Calculated properties

t-phase Hf$_{0.5}$Zr$_{0.5}$O$_2$ (space group P42/nmc) (on a (101) polar-phase template at -1% epitaxial strain, in its own energetically favored orientation, one Hf$_{16}$Zr$_{16}$O$_{64}$ quasirandom configuration) was studied in r2SCAN+rVV10, where its mean bond length at Hf sites equals 2.134 Å and its mean bond length at O sites equals 2.140 Å. polar orthorhombic (Pca21) HfO2 with La on 6.25% of the cation sites and compensating vacancies on 1.56% of the O sites ((001) film at +2% biaxial strain, one quasi-random Hf30La2O63 cell) was studied in r2SCAN+rVV10, where its mean bond length at Hf sites equals 2.138 Å and its mean bond length at O sites equals 2.144 Å.